Computed values

| compound | case | theory | remark | ΔE<sub>TS</sub> relative to the clean surface (gas-phase reference for both) [eV] |
|---|---|---|---|---|
| the reaction Ru(C2H5)Cp(CO)2* → Ru(C2H4)Cp(CO)2* + H* on Ru(0001) precovered with 5.0 C2H5 per nm² | 1.59 nm² cell | RPBE//rev-vdW-DF2 | the layer rearranges into a higher form than its reference, and a lower one may exist; the search may have missed a lower arrangement of the layer; it binds differently on the clean surface | 3.42 |
| N<sub>2</sub>H<sub>4</sub>* dissociation to NH<sub>2</sub>NH* and H* on the PhEt-covered Mo(110) surface (1.1 PhEt/nm²) | 1.75 nm² cell, PhEt: ethylbenzene | optB88-vdW//rev-vdW-DF2 | the same calculation in rev-vdW-DF2 missed its lab check on clean surfaces' barriers; the clean surface's cell may differ in width | 0.11 |